First-principles data

We ran r²SCAN+rVV10 on a surface Ta atom (bonded to 10 Ta, and to Si of the adsorbate; level with the adsorbate-free surface's top heavy atom) beside the adsorbed product of the step SiH2Cl* → SiH2* + Cl* (earlier: SiH2Cl2 dissociates at its bond to Cl) on adsorbate-free Ta (110) facet (coverage 0.81 per nm²) (remark: the product may have lower forms) and found that its Ta-Ta bond length (min) is 2.75 Å, its longest Ta-Ta bond distance is 3.33 Å and its surface–adsorbate Ta–Si bond length is 2.56 Å.